Formula	Space group	System	Method	Remark	Result
gaseous CClBr3⁻	-	doublet, anion of: tribromochloromethane	ωB97X-D3(BJ)	-	lowest Hirshfeld spin population on one Br atom 0.07; highest Hirshfeld spin population on one Br atom 0.34
amorphous indium gallium zinc oxide with an atomic ratio of In:Ga:Zn = 2:1:1	-	no defects, quench #1	LAK ΔSCF on r²SCAN geometries	such values missed their lab check; a learned potential made the glass	change in the mean binding-energy difference O 1s less In 3d (relative to crystalline In2O3) 0.00 eV; change in the mean binding-energy difference O 1s less Ga 2p (relative to crystalline β-Ga2O3) -0.33 eV; change in the mean binding-energy difference O 1s less Zn 2p (relative to crystalline ZnO) -0.42 eV
solid Ga(dmap)2(Me)	-	molecular solid, space group: P-1, formula units per primitive cell: 2	r²SCAN+rVV10//rev-vdW-DF2	the same calculation in rev-vdW-DF2 missed its lab check on differences between like compounds	static sublimation energy (no vibrations) 113.8 kJ/mol; sublimation enthalpy at 298 K 108.9 kJ/mol
antiparallel ZrSe2 homobilayer with the stacking sequence AbC AcB	-	sites labeled bottom to top, uppercase for anions, carriers induced equally by top and bottom gates, Fermi-Dirac occupations at 300 K, frozen geometry, potential in the vacuum above minus that below, each extrapolated to midway between the highest and lowest atoms	rev-vdW-DF2	the same calculation in r2SCAN+rVV10 missed its lab check	electrostatic potential step with 3×10¹³ electrons per cm² 25.3 mV
amorphous indium gallium zinc oxide with an atomic ratio of In:Ga:Zn = 1:1:4	-	In atom (bonded to 5 O; 3.40 Å from the defect) at an O vacancy holding two H (charge +2; as one H on metal and a hydroxyl; the missing O was bonded to 2 Ga and 1 Zn; nearest metals Ga at 1.8 Å, Zn at 1.9 Å, Ga at 2.0 Å, Ga at 3.2 Å and Ga at 3.4 Å)	r2SCAN	such values missed their lab check, which had only other elements; a learned potential made the glass; the sign means little, as η is near 1	quadrupole coupling C_Q of ¹¹⁵In 109 MHz; field-gradient asymmetry η 0.92
TaN	P-6m2	free-standing 1.07 nm diameter [0001] nanowire, 24 atoms per repeat, as Ta12N12	r2SCAN	magnetic here, unlike the bulk, perhaps spuriously; functionals differ widely on its moments	density of states at the Fermi level 0.279 states/(eV atom)
third intermediate in the aqueous cleavage of the Si-O bond of Si(OH)F2-OSi(OH)3 (a cluster model of SiO2) by acid hydrolysis with H3O⁺	-	3 further explicit waters, etchant at 1 mol/L, associative path; at this point: adduct	B3LYP-D4/C-PCM	-	Si-O distance (bond to the leaving group) 1.887 Å
hexagonal MoP	P-6m2	ruthenium interstitial migration	PBEsol on r²SCAN geometries	not checked against measurements	migration barrier (within the (001) plane) 1.61 eV; migration barrier (in all three dimensions) 1.83 eV; solution energy at the highest saddle (against bulk Ru) 7.21 eV
amorphous In-Ga-Zn oxide (In:Ga:Zn = 3:1:2)	-	O atom (bonded to 3 In and 1 Zn at 2.04 to 2.27 Å), defect-free, quenched sample 3	HSE06 on r²SCAN geometries	such values missed their lab check; a learned potential made the glass	quadrupole coupling C_Q of ¹⁷O 2.37 MHz
polar orthorhombic Hf0.5Zr0.5O2 (space group Pca2₁)	-	(101) thin film under +3% biaxial strain, one quasirandom Hf16Zr16O64 supercell	r²SCAN+rVV10	-	volume per cation site 34.67 Å³; mean polar displacement of the anions from their fluorite sites 0.244 Å; mean in-plane stress (positive if tensile) 9.3 GPa
Si substituting for Mo at the Σ5 (310)[001] symmetric tilt grain boundary in bcc Mo	-	uniaxial tensile strain along the GB normal at 0 K with fixed transverse dimensions, one silicon atom per 0.31 nm² of GB, bicrystal of 52 sites, 5.2 Å wide at its narrowest, 13 Å between GBs	r2SCAN	not checked against measurements; usually a few % past an instability	ideal tensile strength (the highest normal stress) 29.6 GPa
solid Zr(C12H20N)(C7H7) (C12H20N has SMILES CC(C)(C)c1ccc(C(C)(C)C)[n-]1, C7H7 has SMILES C1=CC=C[CH-]C=C1)	-	molecular crystal, space group P21/c, 4 formula units per primitive cell	rev-vdW-DF2	-	density 1.400 g/cm³; lattice constant along the unique axis 29.826 Å
zinc-blende BN	-	interstitial fluorine, defect charge -1, carrier-phonon scattering not included	PBEsol (partly with r²SCAN force constants) + T-matrix and Boltzmann transport	the same calculation in r2SCAN missed its lab check on dopants that give free carriers; the defect's scattering is probably a little low	threshold defect concentration (lowering the lattice thermal conductivity at 300 K by 10%) 4.4e+18 cm⁻³; threshold defect concentration (lowering the lattice thermal conductivity at 300 K by 50%) 6.3e+19 cm⁻³
diamond cubic Si	Fd-3m	pair made of boron at a substitutional site and platinum at a substitutional site, charge 0, spin 1/2, about C3v symmetry, nucleus: Si with 1 B at 2.07 Å and 3 Si at 2.38 to 2.40 Å, 2.07 Å from the atom with the most spin, mean of 3 alike	r²SCAN on HSE06 geometries	rough, as it's sensitive to the k-mesh; the isotropic part lacks core polarization	isotropic ²⁹Si hyperfine coupling a 12.1 MHz; axial ²⁹Si hyperfine coupling b (A∥ = a + 2b) 0.59 MHz
*SiHCl → *SiH + *Cl on NiSi2(111) (Si-terminated)	-	-	r²SCAN+rVV10//rev-vdW-DF2	the same calculation in rev-vdW-DF2 missed its lab check	activation barrier from the adsorbed reactant 0.29 eV
Re(0001) + 8.6 O nm⁻² (terrace)	-	etch step *ReO2 + *O → ReO3(g) (the Re is an adatom, and takes O from the terrace), 1.05 nm² supercell	r²SCAN+rVV10	not checked against measurements	reaction energy (to the adsorbed products, before desorption) 0.85 eV; reaction energy (to the adsorbed product in its lowest form found) 0.76 eV
isolated surface vacancy on fcc-Cu(210)	-	bulk-truncated surface, enlarged supercell with 180 sites	PBEsol	the same calculation in r2SCAN missed its lab check on pure metals' adatoms; this ideal face wouldn't be stable in equilibrium	migration barrier (along [001]) 0.64 eV; migration barrier (across [001]) 0.76 eV
isolated neutral K–Hf diatomic system	-	lowest electronic state identified	scalar-relativistic r²SCAN	-	energy of the next electron configuration found above the lowest (0.9 Å apart) 0.26 eV; energy of the next electron configuration found above the lowest (1 Å apart) 0.35 eV; energy of the next electron configuration found above the lowest (1.1 Å apart) 0.38 eV; energy of the next electron configuration found above the lowest (1.2 Å apart) 0.25 eV; energy of the next electron configuration found above the lowest (1.3 Å apart) 0.27 eV; energy of the next electron configuration found above the lowest (1.4 Å apart) 0.09 eV
HfCl4 adsorbed on bare zinc-blende ZnS(110)	-	coverage 0.82 × 10¹⁴ cm⁻², molecular state	ωB97M-V//r²SCAN+rVV10	the same calculation in r2SCAN+rVV10 missed its lab check	adsorption energy (negative if bound) -1.39 eV
gaseous MoSCl⁺	-	triplet, cation of: chlorosulfidomolybdenum	B2GP-PLYP-D3(BJ)//ωB97X-D3(BJ)	the singlet is spin-contaminated, so the true gap is probably about twice this; spin-contaminated	electronic energy of the singlet relative to the triplet 0.06 eV
the gas-phase ion-pair formation e⁻ + ReO(OMe) → ReO⁻ + OCH3⁺ (rearranged) + e⁻	-	-	CCSD(T)//ωB97X-D3(BJ)	not checked against measurements; some of this molecule's thresholds have a large triples correction	thermochemical threshold energy at 0 K 10.21 eV
near-interface N_O in an a-Al2O3/a-InGaZnO4 stack	-	2.7 Å into the a-InGaZnO4 from interface 2	HISS	one site in one model; a metastable level in HSE06; includes a wider rearrangement of the stack; the same calculation in HSE06 missed its lab check	transition level above valence band of amorphous InGaZnO4 (0/-1) 1.89 eV
clean (001) surface of germanium with 2×1 periodicity	-	reaction PH3(g) → PH2* + H* (dissociative adsorption; PH2 goes to the Ge atom and H to the P atom) at the two atoms of one dimer (bare Ge and bare P), 2.56 nm² supercell	transition-state theory on rev-vdW-DF2//r²SCAN+rVV10	r2SCAN+rVV10 missed its lab check on barriers	log10 of the rate of crossing the barrier in s⁻¹ (from the gas at 1 Torr, per free site, 300 °C) 1.6; log10 of the rate of crossing the barrier in s⁻¹ (from the gas at 1 Torr, per free site, 400 °C) 1.7; log10 of the rate of crossing the barrier in s⁻¹ (from the gas at 1 Torr, per free site, 500 °C) 1.8
dissociative electron ionisation of an isolated CuFCl molecule into CuCl⁺, atomic fluorine and 2 outgoing electrons	-	-	B2GP-PLYP-D3(BJ)//ωB97X-D3(BJ)	not checked against measurements	thermochemical threshold energy at 0 K 12.96 eV